First-principles data

Crystal	Space group	System	Theory	Result
BaSn2AsN	P3m1	-	r²SCAN	net spin moment 0.00 Bohr magnetons per atom
Mn₃Pd₁₂Ta	P4/mmm	(113) facet	r²SCAN	E_surf 1.74 J m⁻²
Mn₂O₈Si₃	P4̄	-	r²SCAN+U	D_calc 3.00 g/cm³; ΔE vs. competing phases 67 meV per atom
Si₃Ti₇	P1̄	-	r²SCAN	calculated band gap 0.00 eV